Simulation summary

[DFT (r2SCAN)] rhombohedral Li2Zr2N3 (R-3m): electrical resistivity of a square nanowire 8 nm wide at room temperature (r2SCAN) = 125.7 uOhm cm
[DFT (r2SCAN)] hexagonal TiNbB4 (P6/mmm): electrical resistivity of a square nanowire 8 nm wide at room temperature (r2SCAN) = 16.3 uOhm cm
[DFT (r2SCAN)] hexagonal ZrBeSi (P6_3/mmc): electrical resistivity of a square nanowire 8 nm wide at room temperature (r2SCAN) = 58.5 uOhm cm
[DFT (r2SCAN)] cubic ScHfOs2 (Fm-3m): electrical resistivity of a square nanowire 8 nm wide at room temperature (r2SCAN) = 14.8 uOhm cm
[DFT (r2SCAN)] tetragonal Hf2CN (P4/mmm): electrical resistivity of a square nanowire 8 nm wide at room temperature (r2SCAN) = 18.5 uOhm cm
[DFT (r2SCAN)] rhombohedral LiCu (R-3m): electrical resistivity of a square nanowire 8 nm wide at room temperature (r2SCAN) = 16.0 uOhm cm
[DFT (r2SCAN)] tetragonal Hf5Mo9N5 (P4/mmm): electrical resistivity of a square nanowire 8 nm wide at room temperature (r2SCAN) = 28.2 uOhm cm
[DFT (r2SCAN)] rhombohedral Bi3Po2Te2 (R-3m): electrical resistivity of a square nanowire 8 nm wide at room temperature (r2SCAN) = 81.7 uOhm cm
[DFT (r2SCAN)] tetragonal NdPt3B (P4mm): electrical resistivity of a square nanowire 8 nm wide at room temperature (r2SCAN) = 37.7 uOhm cm
[DFT (r2SCAN)] TiBeB (P63/mmc): electrical resistivity of a square nanowire 8 nm wide at room temperature (r2SCAN) = 23.4 uOhm cm
[DFT (r2SCAN)] monoclinic Sc3Ga2Al6Ge (C2/m): electrical resistivity of a square nanowire 8 nm wide at room temperature (r2SCAN) = 28.0 uOhm cm
[DFT (r2SCAN)] orthorhombic ScBeB4 (Cmmm): electrical resistivity of a square nanowire 8 nm wide at room temperature (r2SCAN) = 14.7 uOhm cm
[DFT (r2SCAN)] rhombohedral VB3 (R-3m): electrical resistivity of a square nanowire 8 nm wide at room temperature (r2SCAN) = 52.5 uOhm cm
[DFT (r2SCAN)] tetragonal Th2NiC2 (I4/mmm): electrical resistivity of a square nanowire 8 nm wide at room temperature (r2SCAN) = 50.5 uOhm cm
[DFT (r2SCAN)] trigonal Mg2Zr7N9 (P-3m1): electrical resistivity of a square nanowire 8 nm wide at room temperature (r2SCAN) = 39.2 uOhm cm
[DFT (r2SCAN)] tetragonal BaIr2As2 (I4/mmm): electrical resistivity of a square nanowire 8 nm wide at room temperature (r2SCAN) = 58.1 uOhm cm
[DFT (r2SCAN)] Ti3NbC4 (I4/mmm): electrical resistivity of a square nanowire 8 nm wide at room temperature (r2SCAN) = 23.2 uOhm cm
[DFT (r2SCAN)] tetragonal Zr5BC4 (I4/m): electrical resistivity of a square nanowire 8 nm wide at room temperature (r2SCAN) = 23.6 uOhm cm
[DFT (r2SCAN)] hexagonal La2NbIr3Be12 (P6/mmm): electrical resistivity of a square nanowire 8 nm wide at room temperature (r2SCAN) = 18.9 uOhm cm
[DFT (r2SCAN)] cubic FeRh3Be16Al4 (P-43m): electrical resistivity of a square nanowire 8 nm wide at room temperature (r2SCAN) = 58.5 uOhm cm
[DFT (r2SCAN)] Sc2NiCu (Fm-3m): electrical resistivity of a square nanowire 8 nm wide at room temperature (r2SCAN) = 23.9 uOhm cm
[DFT (r2SCAN)] rhombohedral HfTi3Ir4GeSb3 (R3m): electrical resistivity of a square nanowire 8 nm wide at room temperature (r2SCAN) = 185.7 uOhm cm
[DFT (r2SCAN)] tetragonal Dy2MgPd2 (P4/mbm): electrical resistivity of a square nanowire 8 nm wide at room temperature (r2SCAN) = 43.8 uOhm cm
[DFT (r2SCAN)] monoclinic CsTaMoReTe3 (P2_1/m): electrical resistivity of a square nanowire 8 nm wide at room temperature (r2SCAN) = 77.4 uOhm cm
[DFT (r2SCAN)] hexagonal DyZrB4 (P6/mmm): electrical resistivity of a square nanowire 8 nm wide at room temperature (r2SCAN) = 20.6 uOhm cm
[DFT (r2SCAN)] DyAlB4 (Pbam): electrical resistivity of a square nanowire 8 nm wide at room temperature (r2SCAN) = 18.3 uOhm cm
[DFT (r2SCAN)] trigonal Ni2BeSi2 (P-3m1): electrical resistivity of a square nanowire 8 nm wide at room temperature (r2SCAN) = 21.9 uOhm cm
[DFT (r2SCAN)] trigonal ordered Hf0.5Ti0.5BeSi (P-3m1): electrical resistivity of a square nanowire 8 nm wide at room temperature (r2SCAN) = 46.0 uOhm cm
[DFT (r2SCAN)] DyMg2Rh3 (P-3m1): electrical resistivity of a square nanowire 8 nm wide at room temperature (r2SCAN) = 22.5 uOhm cm
[DFT (r2SCAN)] hexagonal ScBi (P6_3/mmc): electrical resistivity of a square nanowire 8 nm wide at room temperature (r2SCAN) = 67.0 uOhm cm
[DFT (r2SCAN)] NbB2 (I41/amd): electrical resistivity of a square nanowire 8 nm wide at room temperature (r2SCAN) = 16.4 uOhm cm
[DFT (r2SCAN)] hexagonal Dy3NiAl3Ge2 (P-62m): electrical resistivity of a square nanowire 8 nm wide at room temperature (r2SCAN) = 59.1 uOhm cm